DFT results

compound & space group & theory & excess enthalpy over a mechanical mixture of I$\bar{4}$2d SiO$_{2}$ and I$\bar{4}$2d GeO$_{2}$ [meV atom⁻¹] \\
\hline
tetragonal SiGeO$_{4}$ & I$\bar{4}$, no. 82 & RPA@r2SCAN & 21.01 \\